Computed values

When Y3InN [Pm-3m, no. 221] is calculated with PBEsol, the density of states N(E) averaged over approximately EF ± 0.4 eV is 0.390 states/eV per atom.
We ran HSE06+D3(BJ) on a neutral S self-interstitial in PdSnS4 [C2/m, no. 12] (cell size N_atoms = 36) and found that its calculated largest Eg near the Fermi energy is 0.847 eV and its calculated E_gap (HOMO-LUMO) is 0.847 eV.